We ran GGA-PBEsol on ZrO2 (Pca2₁) doped with Ce at 6.25% of the cation sublattice (+1% biaxially strained (001) film, disorder represented by a single Zr30Ce2O64 SQS, concerted polarization flip along the tetragonal pathway) (remark: the same calculation in r2SCAN+rVV10 missed its lab check; real films switch at far lower fields) and found that its intrinsic E_c from the steepest slope of the path (forward) is 8.3 MV/cm and its backward-switching intrinsic E_c, from the steepest gradient of the energy–polarization path is 8.2 MV/cm.
When orthorhombic Pca2₁ ZrO2 with Ge on 12.5% of cation sites, the dopants ordered in consecutive neighbouring cation planes perpendicular to the polar phase's a axis (uniform switching with interconversion of polar and spacer layers, Zr28Ge4O64 supercell, no external stress) is calculated with r2SCAN+rVV10 (remark: this method missed its lab check; real films switch at far lower fields), the intrinsic E_c from the steepest slope of the path (forward) is 8.1 MV/cm and the backward-switching intrinsic E_c, from the steepest gradient of the energy–polarization path is 7.1 MV/cm.
We ran r2SCAN+rVV10 on Hf0.5Zr0.5O2 (Pca2₁) doped with Ge at 6.25% of the cation sublattice ((001) thin film, in-plane biaxial strain -1%, one Hf15Zr15Ge2O64 quasirandom supercell, homogeneous ferroelectric switching along the polar/spacer layer-exchange path) (remark: this method missed its lab check; real films switch at far lower fields) and found that its intrinsic E_c from the steepest slope of the path (forward) is 10.5 MV/cm and its backward-switching intrinsic E_c, from the steepest gradient of the energy–polarization path is 10.1 MV/cm.
We ran r2SCAN+rVV10 on polar orthorhombic (Pca21) HfO2 with W on 6.25% of the cation sites and compensating vacancies on 3.12% of the cation sites (stress-free, one quasi-random Hf29W2O64 cell, uniform polarization reversal with the polar and spacer layers swapping roles) (remark: this method missed its lab check; real films switch at far lower fields) and found that its intrinsic E_c from the steepest slope of the path (forward) is 13.2 MV/cm and its backward-switching intrinsic E_c, from the steepest gradient of the energy–polarization path is 12.6 MV/cm.
When La/Mo co-substituted Pca2₁ HfO2 (La on 12.5% of cation sites, Mo on 6.25% of cation sites) (fully relaxed, one Hf26La4Mo2O64 SQS, uniform shift-across (SA) switching path through Pbcm, O passing through the cation planes) is calculated with GGA-PBEsol (remark: the same calculation in r2SCAN+rVV10 missed its lab check; real films switch at far lower fields), the intrinsic E_c from the steepest slope of the path (forward) is 17.4 MV/cm and the backward-switching intrinsic E_c, from the steepest gradient of the energy–polarization path is 21.6 MV/cm.
When polar orthorhombic (Pca21) ZrO2 with Ca on 3.12% of the cation sites and compensating vacancies on 1.56% of the O sites ((001)-oriented film at -1% epitaxial strain, biaxial, one Zr31CaO63 special quasirandom structure, uniform switching through the Pbcm phase, oxygen ions passing through the cation planes) is calculated with r2SCAN+rVV10 (remark: this method missed its lab check; real films switch at far lower fields), the intrinsic E_c from the steepest slope of the path (forward) is 14.9 MV/cm and the backward-switching intrinsic E_c, from the steepest gradient of the energy–polarization path is 14.9 MV/cm.
When polar orthorhombic (Pca21) HfO2 with Gd on 3.12% of the cation sites and Ta on 3.12% of the cation sites (stress-free, one quasi-random Hf30GdTaO64 cell, uniform polarization reversal with the polar and spacer layers swapping roles) is calculated with r2SCAN+rVV10 (remark: this method missed its lab check; another path to the same state is lower; real films switch at far lower fields), the intrinsic E_c from the steepest slope of the path (forward) is 15.5 MV/cm and the backward-switching intrinsic E_c, from the steepest gradient of the energy–polarization path is 16.2 MV/cm.
When HfO2 (Pca2₁) doped with Si at 6.25% of the cation sublattice (-1% biaxially strained (001) film, disorder represented by a single Hf30Si2O64 SQS, concerted polarization flip along the tetragonal pathway) is calculated with r2SCAN+rVV10 (remark: this method missed its lab check; the tetragonal structure is distorted; real films switch at far lower fields), the intrinsic E_c from the steepest slope of the path (forward) is 13.1 MV/cm and the backward-switching intrinsic E_c, from the steepest gradient of the energy–polarization path is 18.8 MV/cm.
When AlN (wurtzite), Mg content 16.7% and Ta content 8.33% of cation sites (Al36Mg8Ta4N48 SQS (one configuration), (0001) film strained biaxially by -3%, homogeneous +P to -P or reverse switching through the layered hexagonal structure) is calculated with r²SCAN (remark: the same calculation in r2SCAN+rVV10 missed its lab check; real films switch at far lower fields), the intrinsic E_c from the steepest slope of the path (forward) is 44.4 MV/cm and the backward-switching intrinsic E_c, from the steepest gradient of the energy–polarization path is 42.5 MV/cm.
We ran GGA-PBEsol on polar orthorhombic (Pca21) HfO2 with Mg on 3.12% of the cation sites and compensating vacancies on 1.56% of the O sites (fully relaxed, one Hf31MgO63 SQS, uniform shift-across (SA) switching path through Pbcm, O passing through the cation planes) (remark: the same calculation in r2SCAN+rVV10 missed its lab check; real films switch at far lower fields) and found that its intrinsic E_c from the steepest slope of the path (forward) is 17.6 MV/cm and its backward-switching intrinsic E_c, from the steepest gradient of the energy–polarization path is 17.6 MV/cm.
When polar orthorhombic (Pca21) Hf0.5Zr0.5O2 with Dy on 6.25% of the cation sites and compensating vacancies on 1.56% of the O sites (stress-free, one quasi-random Hf15Zr15Dy2O63 cell, uniform polarization reversal through the tetragonal structure) is calculated with LDA (remark: the same calculation in r2SCAN+rVV10 missed its lab check; real films switch at far lower fields), the intrinsic E_c from the steepest slope of the path (forward) is 9.6 MV/cm and the backward-switching intrinsic E_c, from the steepest gradient of the energy–polarization path is 7.8 MV/cm.
We ran LDA on wurtzite Al0.67Sc0.33N alloyed with La at 16.7% of the cation sites (zero external stress, single Al24Sc16La8N48 SQS cell, concerted ferroelectric switching via layered hexagonal geometry) (remark: the same calculation in r2SCAN+rVV10 missed its lab check; real films switch at far lower fields) and found that its intrinsic E_c from the steepest slope of the path (forward) is 20.0 MV/cm and its backward-switching intrinsic E_c, from the steepest gradient of the energy–polarization path is 21.4 MV/cm.